gaseous Ga(NMe2)3, name: tris(dimethylamido)gallium by ωB97M-V//ωB97X-D3(BJ) (remark: not checked against measurements) -> adiabatic ionization energy 7.33 eV, adiabatic electron affinity 0.08 eV, anion vertical detachment energy 1.03 eV
gaseous NiI(NH2), name: amidoiodonickel by ωB97M-V//ωB97X-D3(BJ) (remark: not checked against measurements; a ground state's spin is unsure) -> adiabatic ionization energy (the cation is rearranged) 9.00 eV
gaseous TaCl4(NEt2), name: tetrachloro(diethylamido)tantalum by B2GP-PLYP-D3(BJ)//ωB97X-D3(BJ) (remark: not checked against measurements; the ion is at best metastable) -> adiabatic ionization energy 8.41 eV
gaseous GaCl(NEt2), name: chloro(diethylamido)gallium by ωB97M-V//ωB97X-D3(BJ) (remark: not checked against measurements; the ion is at best metastable) -> adiabatic ionization energy 6.68 eV
gaseous MeNH2, name: methylamine by r2SCAN-D4//ωB97X-D3(BJ) -> adiabatic ionization energy 8.69 eV
gaseous SiH3CH2CH2SiH2 by ωB97M-V//ωB97X-D3(BJ) (remark: not checked against measurements) -> adiabatic ionization energy 6.13 eV
gaseous PF2Cl, name: chlorodifluorophosphine by B2GP-PLYP-D3(BJ)//ωB97X-D3(BJ) (remark: not checked against measurements) -> adiabatic ionization energy 10.56 eV, adiabatic electron affinity 0.63 eV, anion vertical detachment energy 3.38 eV
gaseous GeMe2(acac), name: (acetylacetonato)dimethylgermanium by ωB97M-V//ωB97X-D3(BJ) (remark: not checked against measurements) -> adiabatic ionization energy 5.06 eV